Computed values

| Crystal | Space group | System | Theory | Remark | Q with thermal equilibrium vacancies (relative to bulk Ti) [eV] |
|---|---|---|---|---|---|
| Ti2CN | I4_1/amd | vacancy-mediated sodium diffusion, ordered compound, not a random alloy, X_Ti–V_Ti pair (X = migrating atom) | optB86b-vdW on r²SCAN geometries | the same calculation in r2SCAN missed its lab check; diffusion in real samples may be far faster | 10.05 |